Computed values

Compound & Symmetry & Case & Method & Remark & Substitution energy E$_{sub}$ [eV] \\
\hline
Pd$_3$S$_8$ & R$\bar{3}$ & nitrogen incorporated on the sulfur sublattice (4-fold site), substitution level 1/24 & GAM & doubtful: it includes the strain energy of another functional's geometry & 1.6 \\
anticotunnite Mg$_2$Si & - & gallium incorporated on the silicon sublattice, substitution level 1/16 & AM05 & doubtful: it includes the strain energy of another functional's geometry & 0.2 \\
Au$_7$Zn & Fm$\bar{3}$m & gallium incorporated on the zinc sublattice, substitution level 1/4 & PBEsol & - & 0.1 \\
BaLa$_2$ZnO$_5$ & I4/mcm & calcium incorporated on the barium sublattice, substitution level 1/4 & r²SCAN & - & 0.8 \\
Bi$_2$InSb$_3$Te$_9$ & P3m1 & zirconium incorporated on the bismuth sublattice (site 1 of 2), substitution level 1/6 & rVV10 & - & -1.2 \\
ScHCl & R-3m & W substituting for Sc, 1 in 8 & rev-vdW-DF2 & doubtful: it includes the strain energy of another functional's geometry & 5.4 \\
AuInSn & F$\bar{4}$3m & zinc incorporated on the indium sublattice, substitution level 1/8 & HSE06 & - & 0.0 \\
NbV$_2$ & P6$_3$/mmc & hafnium incorporated on the vanadium sublattice (6-fold site), substitution level 1/24 & SevenNet-0 (machine-learned potential) & - & 0.9 \\
Sc$_2$NiAl$_8$ & P4/mmm & titanium incorporated on the scandium sublattice, substitution level 1/8 & HSE06 & - & 0.4 \\
Ca$_3$Mg$_2$Ag & P4/mmm & indium incorporated on the magnesium sublattice, substitution level 1/8 & r2SCAN+rVV10 & - & -1.1 \\
Y$_6$PtIn$_2$ & P$\bar{6}$2m & zirconium incorporated on the yttrium sublattice (14-fold site), substitution level 1/18 & PBEsol & - & 0.3 \\
In$_2$GaAl$_3$As$_6$ & P1 & germanium incorporated on the gallium sublattice, substitution level 1/4 & LDA & doubtful: it includes the strain energy of another functional's geometry & 1.2 \\
Ag3Sn & Pm-3m & Li substituting for Ag, 1 in 24 & r2SCAN+rVV10 & - & -0.7 \\
Mg2AuZn3 & R-3m & Cu substituting for Mg, 1 in 8 & PET-OMat-S (machine-learned potential) & - & 0.7 \\
Sc$_4$Ru$_7$Ge$_6$ & Im$\bar{3}$m & manganese incorporated on the ruthenium sublattice (6-fold site), substitution level 1/14 & HSE06 & - & 0.9 \\
Ti$_4$NbGa$_3$ & I4/mmm & aluminum incorporated on the gallium sublattice (14-fold site), substitution level 1/12 & r²SCAN & - & 0.3 \\
BaIr$_2$ & P4$_3$32 & copper incorporated on the iridium sublattice, substitution level 1/16 & PBEsol & - & 1.1 \\
rocksalt MgSe & Fm$\bar{3}$m & chlorine incorporated on the selenium sublattice, substitution level 1/27 & MS-B86bl & doubtful: it includes the strain energy of another functional's geometry & 0.8 \\
Ti$_3$SiCN & P$\bar{3}$m1 & germanium incorporated on the carbon sublattice, substitution level 1/8 & r2SCAN+rVV10 & - & 4.6 \\
Mg$_3$RhAg$_2$ & P4/mmm & indium incorporated on the magnesium sublattice (13-fold site), substitution level 1/12 & PET-OMat-S (machine-learned potential) & - & 0.1 \\
InGa$_3$Al$_2$As$_6$ & P1 & germanium incorporated on the arsenic sublattice (site 6 of 6), substitution level 1/12 & HSE06 & doubtful: it includes the strain energy of another functional's geometry & 2.1 \\
ScSi$_2$ & C2/c & hafnium incorporated on the scandium sublattice, substitution level 1/16 & HSE06 & - & -0.4 \\
CaLa$_2$Zn$_3$ & P4/mmm & silver incorporated on the zinc sublattice (next to 4 Ca and 4 La), substitution level 1/12 & PBEsol & - & -0.1 \\
ZrTaCoSi2 & I-4m2 & Fe substituting for Co, 1 in 5 & PBEsol & - & 0.0 \\